Calculated properties

- Sc-doped polar orthorhombic HfO₂ (Pca2₁) with Sc on 6.25% of cation sites and charge-compensating vacancies on 1.56% of O sites, (111) epitaxial film, biaxial strain of +2%, alloy modelled by one Hf₃₀Sc₂O₆₃ SQS, spatially uniform switching where the spacer layers turn polar and the polar layers turn into spacers: r2SCAN+rVV10 (remark: not checked against measurements; another path to the same state is lower) energy barrier for polarization reversal 75.3 meV per formula unit
- Y,Gd-codoped t-ZrO₂ (P42/nmc) with 3.12% Y and 3.12% Gd on the cation sublattice and 1.56% of O sites vacant for charge compensation, zero stress, one Zr₃₀YGdO₆₃ special quasirandom structure (SQS): DFT-r2SCAN (remark: not checked against measurements) minimum pseudocubic lattice parameter 5.111 Å, intermediate pseudocubic lattice parameter 5.117 Å, largest of the three pseudocubic cell lengths 5.209 Å
- Si₀.₅Ge₀.₅(100)(2×1) with one H per dimer atom, etch step H(g) → H (on its neighbour Si), with the surface's Ge-Si parted (the first reaction of H• near the Ge-Si back bond of (*Si)2(*SiH)GeH), near the site: one Si atom starts bonded to Si at 2.35, Ge at 2.38, Ge at 2.40, Ge at 2.41 Å, 1.22 nm² cell: HSE06-D3(BJ)//r2SCAN+rVV10 with a ωB97M-V cluster correction (remark: not checked against measurements; one random arrangement of the alloy) ΔE from the separated reactants to the product -1.14 eV
- amorphous In-Ga-Zn oxide (In:Ga:Zn = 2:3:1), O vacancy holding one H (charge 0; as H on metal; the missing O was bonded to 1 In, 1 Ga and 1 Zn; nearest metals Ga at 1.9 Å, Zn at 2.0 Å, In at 2.1 Å, In at 3.2 Å and In at 3.2 Å): HSE06 on r2SCAN geometries (remark: not checked against measurements; a learned potential made the glass; it may ionize in a larger cell; this form is never the stable one in HSE06) standard deviation of the full EPR spectrum due to In, Ga and H hyperfine splittings 845.2 mT, residual In, Ga and H hyperfine-induced ESR width without the dominant nucleus (SD of the full spectrum about its centre) 22.0 mT, spin participation ratio (as a fraction of a cell of about 170 atoms) 0.021
- hydrolysis of the Ge–O bond in the GeO₂ cluster model Ge(OH)₃-OGe(OH)₃ by H2O in aqueous solution, etchant at 1 mol/L, no additional explicit waters, direct adduct-free path: ωB97M-V/SMD//B3LYP-D4 (remark: this method missed its lab check) ΔG‡(25 °C, largest rise from reactants or any earlier minimum) 104.6 kJ/mol, per-bond log10 TST rate (rate in s⁻¹) in water alone at T = 25 °C -5.5
- wurtzite GaN with Sr on 12.5% of the cation sites and Hf on 12.5% of the cation sites, stress-free, one quasi-random Ga36Sr6Hf6N48 cell, uniform polarization reversal through the layered hexagonal structure: DFT-PBEsol (remark: not checked against measurements) energy barrier for polarization reversal 302.8 meV per formula unit, end-point energy difference of the switching path (final minus initial) at fixed dopant arrangement -4.6 meV per formula unit, switched charge density along c divided by two (Ps) 118.3 μC/cm2
- reaction Ru(C2H5)Cp(CO)2* → RuCp(CO)2* + C2H5* on Ru(10-15) precovered with 8.9 CO per nm², in-plane cell area 1.69 nm²: optB88-vdW//rev-vdW-DF2 (remark: the same calculation in rev-vdW-DF2 missed its lab check on clean surfaces' barriers; the barrier may be far too high, as the path may not begin at the reactant's lowest pose; it binds differently on the clean surface) transition-state energy relative to that on the clean surface, both referenced to the gas phase 1.10 eV
- [Ni(C₅H₇O₂)₂(H₂O)₂] (solvent: water), octahedral, triplet, ligand bound by 4 carbonyl O; ligand, in any protonation state: acetylacetonate: ωB97M-V/SMD//B3LYP-D4 with 12 explicit outer waters total IAO charge on the outer water molecules -0.15 e
- O/Ag(111) with 20.8 O atoms nm⁻² adsorbed on the originally clean surface, reaction 1/2 O2(g) → O(surface), surface area of 0.86 nm² per cell: RPBE//r2SCAN+rVV10 (remark: r2SCAN+rVV10 missed its lab check; a rebuilt layer, which a real surface needn't reach; the slab may be too thin) average reaction energy from zero to this coverage 0.04 eV, coverage-averaged reaction energy, 13.9 nm⁻² → this coverage 0.11 eV
- amorphous multicomponent oxide with In, Ga and Zn cations in a mole ratio of 1:3:6, O atom (bonded to 1 Ga and 2 Zn; 2.82 Å from the defect) at an O vacancy (charge +2; the missing O was bonded to 2 Ga and 1 Zn; nearest metals Ga at 2.0 Å, Zn at 2.5 Å, Zn at 3.1 Å, Ga at 3.2 Å and Zn at 3.4 Å): HSE06 on r2SCAN geometries (remark: such values missed their lab check; a learned potential made the glass; includes a lasting rearrangement of the glass) C_Q(¹⁷O) 5.49 MHz
- second TS for breaking the Si-Si bond of SiH(SiH₃)₂-SiH₃ (model cluster for silicon) by F⁻ ion in water, 2 further explicit waters, etchant at 1 mol/L, associative path; at this point: Si-Si breaks: B3LYP-D4/C-PCM Si-Si bond distance (bond to the leaving group) 4.124 Å, imaginary frequency magnitude 60 cm⁻¹
- monoclinic ZrO₂, substitutional N on the O site, at the O site with 3 Zr neighbors (average distance 2.09 Å), spin moment 0 μB in the +3 charge state and 1 μB in the +2 charge state, with the +2 charge state in a metastable structure: r2SCAN + one-dimensional multiphonon theory with HSE06 coupling (remark: one charge is never the lowest (negative U); the spin is unsure; a lower electronic state was found; one vibration describes it poorly; the host also self-traps holes; the repulsion is overstated; such values missed their lab check badly, and real capture can be far faster) direct multiphonon hole capture cross-section at room temperature, charge state +2 1.4e-21 cm²
- diamond cubic Si (space group Fd3̄m, No. 227), S substitutional complexed with a C substitutional, μ_tot(q = +1) = 1 μB, μ_tot(q = 0) = 0 μB: DFT-r2SCAN configuration-coordinate difference ΔQ between the q = +1 and q = 0 equilibrium geometries 0.72 amu^½ Å, largest shift in atomic position between the relaxed +1 and 0 charge states 0.05 Å
- clean In₀.₅Ga₀.₅As(110), O atom (bonded to Ru, and to 2 In of the surface) of intact adsorbed RuO4, coverage 0.69 × 10¹⁴ cm⁻²: r2SCAN ΔSCF on r2SCAN+rVV10 geometries (remark: not checked against measurements; the alloy is an ordered stand-in; a bond of the surface opens) initial-state contribution to the O 1s core-level shift relative to O bonded to Ru in gas-phase RuO₄ -2.18 eV
- rutile SnO2 (space group P42/mnm), Zn on Sn's site, net spin 2 μB at charge 0 and 1 μB at charge -1: DFT-r2SCAN (remark: the same atoms are lower as another defect; such values missed their lab check) effective vibrational quantum ħΩ at charge 0 along the generalized coordinate Q between charge states 0 and -1 26 meV, E_rel (q = -1, from the q = 0 geometry) 0.35 eV, Huang-Rhys parameter for charge state -1, from the relaxed geometry of charge state 0 5.6, effective vibrational quantum ħΩ at charge -1 along the generalized coordinate Q between charge states 0 and -1 34 meV, emission linewidth at 0 K for electron capture by the 0 charge state 0.37 eV
- bilayer of a-SiO₂ on top of a-InGaZnO₄, O vacancy with added H and F (charge +2; 2.9 Å into the amorphous InGaZnO4 from the interface; nearest its centre are Zn at 0.9 Å, F at 1.5 Å and O at 1.7 Å) in a stack: PBEsol on HSE06 geometries (remark: atoms' shifts narrowly missed their lab check; one small model of the interface; includes a wider rearrangement of the stack) defect-induced Zn 2p BE shift in the initial-state approximation (one atom, 0.9 Å from the defect center) 0.17 eV, defect-induced O 1s BE shift in the initial-state approximation (one atom, 1.7 Å from the defect center) 0.50 eV, defect-induced O 1s BE shift in the initial-state approximation (one atom, 2.0 Å from the defect center) 0.38 eV, defect-induced O 1s BE shift in the initial-state approximation (one atom, 2.8 Å from the defect center) 1.19 eV, defect-induced O 1s BE shift in the initial-state approximation (one atom, 2.9 Å from the defect center) 0.39 eV, defect-induced Zn 2p BE shift in the initial-state approximation (one atom, 3.1 Å from the defect center) 0.28 eV
- Y-doped GaSb (F-43m, 5.5×10²⁰ cm⁻³, 3.12% of Ga sites substituted), periodic array of neutral dopants, undoped r2SCAN+rVV10 lattice, site symmetry 3m, no SOC: DFT-r2SCAN (remark: not checked against measurements; another form is close in energy, and other methods may prefer it) position of the L conduction-band minimum relative to Ec before doping 0.194 eV, dopant-induced change in the L-valley offset from the conduction band edge -0.064 eV, Δ-valley energy at 0.81 Γ–X relative to the CBM (undoped) 0.557 eV, shift in CB valley position relative to EC after doping, at 0.81 of the distance from the zone center to X -0.190 eV
- hydroxylated m-HfO₂(1̄11) with terminal and bridging OH coverages of 2.3 and 2.3 nm⁻², W atom (bonded to 6 Cl, and to O of the surface) of intact adsorbed WCl6, coverage 0.76 × 10¹⁴ cm⁻²: r2SCAN+rVV10 (remark: at best metastable, as a reacted form is lower; a bond of the surface opens) shortest W-Cl bond distance 2.29 Å, largest bonded W–Cl distance 2.58 Å, adsorbate–substrate bond distance d(W–O) 1.85 Å, vertical distance above the highest heavy atom of the adsorbate-free surface 1.2 Å
- OH-terminated α-Al₂O₃(0001) with a bridging-OH coverage of 15.3 per nm², reaction O-H* + NiCp2 → O-Ni(C5H5)* + CpH (first ligand exchange), A = 1.37 nm² per surface cell: ωB97M-V//r2SCAN+rVV10 (remark: not checked against measurements) adsorption energy before reaction (negative if bound) -0.82 eV, reaction energy after desorption of the gaseous product, relative to the separated reactants 0.99 eV, reaction energy at the most stable site found, from separated reactants to separated products 0.00 eV, reaction energy excluding product desorption (separated reactants to adsorbed products) 0.30 eV, desorption energy of the gaseous product 0.69 eV
- WC (space group P-6m2), WC-type structure, in uniaxial strain normal to (10-10), lateral lattice held: DFT-r2SCAN min. phonon freq. (18% tensile strain, small-supercell q-points, excl. Γ acoustic modes, imaginary if < 0) 2.83 THz
- H interstitial near the amorphous SiO₂/monolayer MoS₂ interface, ML MoS₂, d = 0.4 Å from interface 2, coordinated by 1 O for q = +1 and by 1 S for q = -1: TASK (remark: one site in one model; not converged with the cell's size; its depth differs with its charge; the same calculation in HSE06 missed its lab check) U_eff = E(q+1) + E(q−1) − 2E(q) at q = 0 0.51 eV
- GaN(0001) with 0.75 ML Cl (three per four top-layer Ga atoms), one impact of a neutral 15 eV Ar atom, normally incident, offset 0.1 Å from the centre of the widest interatomic gap at the top, straight-line path 0.89 Å from the Ga 0.1 Å below the top and 0.96 Å from the N 0.7 Å below the top, Ts = 0 K, at maximum projectile force: r2SCAN+rVV10 on r2SCAN geometries (remark: not checked against measurements; one trajectory, not a mean) potential energy relative to the slab at rest and the projectile at infinity 7.85 eV
- Ta(NtBu)(NEt2)3 adsorbed on hydroxylated β-Ga2O3(010), with 5.8 terminal OH and 5.8 bridging OH per nm², coverage 0.49 per nm², intact: r2SCAN+rVV10 (remark: at best metastable, as a reacted form is lower in r2SCAN+rVV10) E_def,surf 0.33 eV, molecular deformation energy on adsorption 1.06 eV, interaction energy of adsorbate and substrate frozen in their adsorbed geometries -2.83 eV, nonlocal correlation contribution to the adsorption energy (dispersion) -1.24 eV
- RhSi (space group Pnma, No. 62), interstitial Ar (Arᵢ) diffusion, stable configuration: substitutional Ar on the Si sublattice plus the ejected Si atom: RPBE on rescaled r2SCAN geometries (remark: not checked against measurements; the small cell strains the interstitial, raising its energy; the small cell strains the saddle, raising its energy; a lower path may have been missed) classical energy barrier to three-dimensional migration (no ZPE) 1.56 eV, activation energy for three-dimensional migration including r2SCAN zero-point energy 1.54 eV